Calculated properties

| crystal | symmetry | system | functional | remark | result |
|---|---|---|---|---|---|
| Cu | Fm3̄m | Ga randomly substituted for Cu, 12.0 for every 100 atomic sites of the perfect crystal | PBEsol | - | density of states at the Fermi level 0.30 states/(eV atom) |
| amorphous SiO2 with 4.1 OH per nm² | - | Cl atom (bonded to Ta; Cl-Ta 2.33 Å; one of 4 alike) of intact adsorbed TaCl5, coverage 0.69 per nm² | HSE06 ΔSCF on r2SCAN+rVV10 geometries | not checked against measurements; one small patch, and a learned potential made the glass; the surface is metastable, as it has a lower form | Cl 2p3/2 core-electron binding-energy shift relative to molecular TaCl₅ in the gas phase, Cl bound to Ta, mean over 5 atoms -1.45 eV |
| amorphous ternary oxide containing gallium and zinc in a mole ratio of 2 to 1 | - | O atom (neighbours Ga at 1.83 Å (which has 4 O), Ga at 1.87 Å (4 O), Zn at 1.97 Å (4 O); 2.84 Å from the defect) at an O vacancy holding one H (charge +1; as H on metal; the missing O was bonded to 3 Ga; nearest metals Ga at 1.8 Å, Ga at 1.9 Å, Ga at 2.9 Å, Ga at 3.5 Å and Zn at 3.5 Å) | r²SCAN | not checked against measurements; a learned potential made the glass; without the cell's charged background, about 0.2 eV higher per unit of positive charge; with the core hole its sign may differ | initial-state O 1s core-level shift (CLS) from the mean O binding energy in the defect-free film 0.48 eV; initial-state O 1s core-level binding energy shift relative to the same atom in the defect-free structure 0.48 eV |
| rutile SnO₂ | - | Ag atom occupying a Sn lattice site (AgSn), charge -1, spin 1, about D2h symmetry, nucleus: O with 2 Sn at 2.02 Å and 1 Ag at 2.12 Å, 2.12 Å from the atom with the most spin, mean of 2 alike | DD-PBE0 on HSE06 geometries | - | a_iso(¹⁷O) -47.8 MHz; ¹⁷O dipolar hyperfine coupling T (A∥ = a_iso + 2T) -12.4 MHz; ¹⁷O quadrupole coupling constant 7.48 MHz; spin-up minus spin-down electron count in the atom's Voronoi cell 0.147 electrons |
| otherwise clean (110)-oriented AlAs surface | - | reaction AsH3(g) + CH3* → AsH2* + CH4(g) (exchange with a surface group; the molecule's H atom bonds to the surface group's C atom, and the rest of the molecule stays on the surface) at a surface Al atom, As-H at a neighbouring site, 1.36 nm² periodic surface cell | transition-state theory on r2SCAN+rVV10 | not checked against measurements | log10 of the reaction rate per free site in s⁻¹ from the gas at 1 Torr and 400 °C 1.2; log10 of the reaction rate per free site in s⁻¹ from the gas at 1 Torr and 550 °C 1.3; log10 of the reaction rate per free site in s⁻¹ from the gas at 1 Torr and 700 °C 1.4; log10[k(400 °C)/s⁻¹], starting from the adsorbed state 5.3; log10[k(550 °C)/s⁻¹], starting from the adsorbed state 6.4; log10[k(700 °C)/s⁻¹], starting from the adsorbed state 7.2 |
| wurtzite AlN | P6₃mc | C atom occupying a N lattice site (CN), charge state +5, off-site C (interstitial–vacancy-like), free-carrier scattering neglected, defect concentration 1×10²⁰ cm⁻³, directionally averaged | PBEsol (partly with r2SCAN force constants) + T-matrix and Boltzmann transport | the same calculation in r2SCAN missed its lab check on dopants that give free carriers; the defect's scattering is probably a little low | κ_lat(200 K) 116 W/(m K); κ_lat(400 K) 69.5 W/(m K); κ_lat(600 K) 53.1 W/(m K) |
| amorphous ternary oxide containing gallium and zinc in a mole ratio of 5 to 1 | - | Zn atom (bonded to 5 O at 1.92 to 2.22 Å), non-defective cell, melt-quench realization 3 | r2SCAN with semicore states | such values missed their lab check; a learned potential made the glass | ⁶⁷Zn NQCC (C_Q) -20.5 MHz |
| Cl at the coincidence interface of Ru(0001) with Ti(0001) | - | one solute atom per 1.01 nm², matched at 16:13 surface cells, rotated by 13.9°, Ti strained by 2.2% and 2.2% | RPBE | not checked against measurements; an idealized interface, with no sites tried inside the Ti; a lower structure may exist; a lower, rearranged form isn't counted | segregation energy at the most stable site, relative to a substitutional site in bulk Ru (negative = favorable segregation) -1.69 eV |